Simulation summary

Sr$_2$AlO$_3$H (space group I4mm), under biaxial strain of +3% in the (110) plane, other dimensions fixed; DFT (r2SCAN) (remark: doubtful: two programs disagree under PBEsol); ΔE vs. the undeformed cell: 16.84 meV per atom
wurtzite ZnS (space group P63mc), +0.75% uniaxial strain along [1-100]; DFT (PBEsol); ΔE vs. the undeformed cell: 0.260 meV per atom; uniaxial stress (tension positive): 0.702 GPa
Al2B3N5 (space group R3m), -0.75% biaxial strain in the (0001) plane; DFT-LDA; ΔE vs. the undeformed cell: 1.950 meV per atom; average in-plane stress (σ$_{xx}$ + σ$_{yy}$)/2 (tensile > 0): -5.297 GPa
ordered Hg$_{0.75}$Zn$_{0.25}$S$_{0.25}$Te$_{0.75}$ (space group R3m), (11$\bar{2}$0) in-plane biaxial strain of -1.2%; DFT (PBEsol); ΔE vs. the undeformed cell: 1.900 meV per atom; average in-plane stress (σ$_{xx}$ + σ$_{yy}$)/2 (tensile > 0): -0.828 GPa
ordered Sn$_{0.5}$Si$_{0.5}$O$_2$ (space group Cmmm), (010) in-plane biaxial strain of +1%; MACE-MPA-0 (machine-learned potential); ΔE vs. the undeformed cell: 4.257 meV per atom; average in-plane stress (σ$_{xx}$ + σ$_{yy}$)/2 (tensile > 0): 6.525 GPa
Cu2HgGeS2Te2 (space group Fmm2), +1.6% biaxial strain in the (010) plane, other dimensions held; PET-OMat-S (machine-learned potential); ΔE vs. the undeformed cell: 4.482 meV per atom; average in-plane stress (σ$_{xx}$ + σ$_{yy}$)/2 (tensile > 0): 1.747 GPa
half-Heusler TiPtGe (space group F$\bar{4}$3m), under biaxial strain of +1.6% in the (001) plane, other dimensions fixed; PET-OMat-S (machine-learned potential); ΔE vs. the undeformed cell: 8.986 meV per atom; average in-plane stress (σ$_{xx}$ + σ$_{yy}$)/2 (tensile > 0): 4.690 GPa
Ag2HgSiSe4 (space group I-42m), +6.75% shear strain between [110] and [001]; PET-MAD-S 1.6 (machine-learned potential); ΔE vs. the undeformed cell: 6.857 meV per atom; σ$_{shear}$: 1.181 GPa
NaICl$_2$ (space group C2/c), (001) in-plane biaxial strain of +2%; DFT (PBEsol); ΔE vs. the undeformed cell: 1.166 meV per atom; average in-plane stress (σ$_{xx}$ + σ$_{yy}$)/2 (tensile > 0): 0.293 GPa
GaAlN2 (space group P3m1), +1.2% biaxial strain in the (10-10) plane; BEEF-vdW; ΔE vs. the undeformed cell: 3.689 meV per atom; average in-plane stress (σ$_{xx}$ + σ$_{yy}$)/2 (tensile > 0): 4.443 GPa
CaSnO$_3$ (space group Cmcm), +2% axial strain along [100] at fixed cross-section; DFT (r2SCAN); ΔE vs. the undeformed cell: 5.328 meV per atom; uniaxial stress (tension positive): 6.874 GPa
MgGa$_2$HfO$_6$ (space group R3), -2.4% axial strain in the [11$\bar{2}$0] direction; DFT (r2SCAN); ΔE vs. the undeformed cell: 4.389 meV per atom; uniaxial stress (tension positive): -5.458 GPa
CaMg$_2$H$_6$ (space group P4/mmm), (110) in-plane biaxial strain of +0.8%; DFT-LDA; ΔE vs. the undeformed cell: 0.424 meV per atom; average in-plane stress (σ$_{xx}$ + σ$_{yy}$)/2 (tensile > 0): 0.902 GPa
ilmenite NiTiO3 (space group R-3), +1.5% uniaxial strain along [1-100]; PET-OMat-S (machine-learned potential) (remark: not the ground state); ΔE vs. the undeformed cell: 1.548 meV per atom; uniaxial stress (tension positive): 3.271 GPa
2H-ZnSe, applied [11$\bar{2}$0]–[1$\bar{1}$00] shear of +3.6%; DFT (PBEsol); ΔE vs. the undeformed cell: 2.475 meV per atom; σ$_{shear}$: 0.983 GPa
ordered Hg$_{0.5}$Zn$_{0.5}$S$_{0.5}$Se$_{0.5}$ (space group R3m), under biaxial strain of -1.5% in the (0001) plane, other dimensions fixed; DFT (r2SCAN); ΔE vs. the undeformed cell: 4.590 meV per atom; average in-plane stress (σ$_{xx}$ + σ$_{yy}$)/2 (tensile > 0): -2.079 GPa
NiAu$_2$CuSn$_2$ (space group Immm), +1.5% axial strain in the [001] direction; PET-OMat-S (machine-learned potential); ΔE vs. the undeformed cell: 1.241 meV per atom; uniaxial stress (tension positive): 1.457 GPa
KAlSbH (space group R3m), (0001) in-plane biaxial strain of +1%; WC; ΔE vs. the undeformed cell: 1.361 meV per atom; average in-plane stress (σ$_{xx}$ + σ$_{yy}$)/2 (tensile > 0): 0.827 GPa
TiWCu (space group P4/nmm), (110) in-plane biaxial strain of +3.6%; PET-MAD-S 1.6 (machine-learned potential); ΔE vs. the undeformed cell: 35.29 meV per atom; average in-plane stress (σ$_{xx}$ + σ$_{yy}$)/2 (tensile > 0): 10.22 GPa
NiGaO$_3$ (space group P6$_3$/mmc), (11$\bar{2}$0) in-plane biaxial strain of +0.5%; SevenNet-0 (machine-learned potential); ΔE vs. the undeformed cell: 0.178 meV per atom; average in-plane stress (σ$_{xx}$ + σ$_{yy}$)/2 (tensile > 0): 0.558 GPa
Ca4TeSeF4 (space group Cmmm), +3% biaxial strain in the (001) plane; DFT (PBEsol); ΔE vs. the undeformed cell: 10.05 meV per atom; average in-plane stress (σ$_{xx}$ + σ$_{yy}$)/2 (tensile > 0): 2.852 GPa
WGe (space group P213), -1.5% uniaxial strain along [111]; SevenNet-l3i5 (machine-learned potential); ΔE vs. the undeformed cell: 1.640 meV per atom; uniaxial stress (tension positive): -2.241 GPa
ordered YSc$_{0.5}$In$_{0.5}$N$_2$ (space group P4/mmm), (001) in-plane biaxial strain of +3%; vdW-DF3-opt1; ΔE vs. the undeformed cell: 24.27 meV per atom; average in-plane stress (σ$_{xx}$ + σ$_{yy}$)/2 (tensile > 0): 9.228 GPa
ZnHfN$_2$ (space group P3m1), +4.5% axial strain along [0001] at fixed cross-section; PET-MAD-S 1.6 (machine-learned potential); ΔE vs. the undeformed cell: 27.84 meV per atom; uniaxial stress (tension positive): 16.18 GPa